Relaxed structures from a DFT study of the reaction Ni(CH2CHCH2)2* → Ni(CH2CHCH2)(CH2CCH2)* + H* on Si-terminated NiSi2(111) precovered with 7.8 Cl per nm²

They can include metastable forms and reference structures, such as a clean host or a free molecule. Learned potentials proposed many of the starting structures, and made any amorphous part.

A slab (Cl9Ni36Si72), relaxed in rev-vdW-DF2 with the first 54 atoms held:
117
Lattice="11.5344 0 0 -5.7672 9.9891 0 0 0 30" pbc="T T F"
Si 0 2.22 6
Si 3.845 2.22 6
Si 7.69 2.22 6
Si -1.922 5.55 6
Si 1.922 5.55 6
Si 5.767 5.55 6
Si -3.845 8.879 6
Si 0 8.879 6
Si 3.845 8.879 6
Ni 1.922 1.11 6.785
Ni 5.767 1.11 6.785
Ni 9.612 1.11 6.785
Ni 0 4.44 6.785
Ni 3.845 4.44 6.785
Ni 7.69 4.44 6.785
Ni -1.922 7.769 6.785
Ni 1.922 7.769 6.785
Ni 5.767 7.769 6.785
Si 0 0 7.57
Si 3.845 0 7.57
Si 7.69 0 7.57
Si -1.922 3.33 7.57
Si 1.922 3.33 7.57
Si 5.767 3.33 7.57
Si -3.845 6.659 7.57
Si 0 6.659 7.57
Si 3.845 6.659 7.57
Si 1.922 1.11 9.139
Si 5.767 1.11 9.139
Si 9.612 1.11 9.139
Si 0 4.44 9.139
Si 3.845 4.44 9.139
Si 7.69 4.44 9.139
Si -1.922 7.769 9.139
Si 1.922 7.769 9.139
Si 5.767 7.769 9.139
Ni 0 0 9.924
Ni 3.845 0 9.924
Ni 7.69 0 9.924
Ni -1.922 3.33 9.924
Ni 1.922 3.33 9.924
Ni 5.767 3.33 9.924
Ni -3.845 6.659 9.924
Ni 0 6.659 9.924
Ni 3.845 6.659 9.924
Si 0 2.22 10.709
Si 3.845 2.22 10.709
Si 7.69 2.22 10.709
Si -1.922 5.55 10.709
Si 1.922 5.55 10.709
Si 5.767 5.55 10.709
Si -3.845 8.879 10.709
Si 0 8.879 10.709
Si 3.845 8.879 10.709
Si -1.895 3.304 12.283
Si 1.947 3.317 12.277
Si 5.792 3.307 12.295
Si -3.818 6.643 12.313
Si 0.017 6.637 12.29
Si 3.872 6.642 12.296
Si -5.736 9.987 12.294
Si -1.897 9.983 12.295
Si 1.946 9.978 12.294
Ni 0.038 2.214 13.048
Ni 3.86 2.209 13.037
Ni 7.719 2.197 13.033
Ni -1.89 5.506 13.047
Ni 1.944 5.537 12.995
Ni 5.786 5.517 13.049
Ni 0.024 8.869 13.036
Ni 3.872 8.877 13.036
Ni -3.814 8.893 13.061
Si 5.78 1.11 13.827
Si 9.655 1.109 13.848
Si -1.893 7.736 13.789
Si 1.949 7.747 13.823
Si 5.789 7.749 13.781
Si 1.949 1.118 13.926
Si 0.046 4.418 13.902
Si 3.852 4.417 13.885
Si 7.713 4.405 13.853
Si 1.959 5.54 15.372
Si 0.082 2.206 15.478
Si 3.855 2.197 15.49
Si 7.739 2.158 15.476
Si -1.847 5.452 15.495
Si 5.785 5.456 15.53
Si -3.797 8.794 15.528
Si 0.054 8.82 15.496
Si 3.878 8.826 15.488
Ni -1.868 7.671 16.019
Ni 5.803 7.679 16.011
Ni 5.805 1.069 16.063
Ni 9.672 1.073 16.099
Ni 7.74 4.36 16.115
Ni 1.967 7.718 16.086
Ni 1.972 0.973 16.202
Ni 0.118 4.416 16.217
Ni 3.816 4.414 16.172
Si -3.8 6.584 16.916
Si -1.799 9.849 16.927
Si 5.744 9.849 16.921
Si -1.863 3.275 16.962
Si 5.774 3.275 16.994
Si 0.044 6.64 16.995
Si 3.886 6.634 16.982
Si 1.963 9.943 16.968
Si 1.985 3.995 17.586
Cl 1.969 1.959 18.264
Cl 7.741 0.001 19.04
Cl -3.815 6.646 18.985
Cl -0.255 6.841 19.032
Cl 4.197 6.851 19.012
Cl -1.708 9.767 18.998
Cl 5.654 9.763 18.993
Cl 5.755 3.263 19.071
Cl 1.985 4.667 19.555
